At the DFT (LDA) level, ordered Si$_{0.5}$Ge$_{0.5}$O$_2$ [#186] (remark: doubtful: the cell and its end members may not have kept one structure) shows an energy relative to the composition-weighted average of SiO$_2$ and GeO$_2$ in their P63/mmc forms of 3.466 meV atom⁻¹. According to rSCAN, ordered Si$_{0.75}$Ge$_{0.25}$O$_2$ [#156] (remark: doubtful: it includes the strain energy of another functional's geometry) has an energy relative to the composition-weighted average of SiO$_2$ and GeO$_2$ in their P63/mmc forms of 14.35 meV atom⁻¹.